Calculated properties

compound, space group, method, result
FrHg3F9, P6/mmm, r2SCAN meta-GGA, states at the Fermi level 0.31 per eV per atom
CaIn4Ni, #63, r2SCAN meta-GGA, interband ε2 (0.5 eV) 79; interband ε2 (0.75 eV) 46; interband ε2 (1 eV) 37; interband ε2 (1.25 eV) 35; interband ε2 (1.5 eV) 35; interband ε2 (2 eV) 22
C2LiLuO6, #148, r2SCAN meta-GGA, mean electron effective mass 1.10 electron masses
CeRu2P2, I4/mmm, r2SCAN meta-GGA, "electrons per atom (filled shells, P 3p) 3.3; band centre from the Fermi level (filled shells, P 3p) -5.28 eV"
GePt8Sr3, #160, r2SCAN meta-GGA, absorption of a small sphere in water (400 to 700 nm) 16 μm²/μm³; absorption of a small sphere in water (700 to 1350 nm) 6.1 μm²/μm³
BiCuLa2Se5, #36, r2SCAN+rVV10, elastic constant (C11) 124 GPa; elastic constant (C12) 43.6 GPa; elastic constant (C13) 53.3 GPa; elastic constant (C22) 127 GPa; elastic constant (C23) 40.7 GPa; elastic constant (C33) 108 GPa
Cs2Ra2O3, P21/c, r2SCAN+rVV10, volume 28.6 Å³ per atom
FrIrO3, P63/mmc, r2SCAN meta-GGA, daylight through a 10 nm film 87 %; width of hyperbolic range 1.64 eV; mean interband ε2 from 800 to 2500 nm 0.09